Crystal  Space group  System  Functional  Remark  Result
AuCu7Sn8  P2/m  neutral Cu vacancy (site 4 of 5), 32-atom cell, from the pure elements  rev-vdW-DF2  doubtful: it includes the strain energy of another functional's geometry  formation energy 0.07 eV
cubic BaSrZrMnO6  F-43m, No. 216  -  HSE06  not the ground state  shear modulus (Hill average) 112.5 GPa; Young's modulus (Hill average) 279.1 GPa; largest spin moment on one atom 2.735 μB; energy of mixing from Sr2ZrMnO6 and Ba2ZrMnO6 in the Fm-3m structure 5.712 meV/atom; Poisson's ratio (Hill average) 0.240; longitudinal speed of sound in a polycrystal 7.330 km/s